First-principles data

[BLYP] Ca2H3Br in P-3m1, no. 164 (remark: doubtful: it includes the strain energy of another functional's geometry): formation energy from the elements = -1.09 eV/atom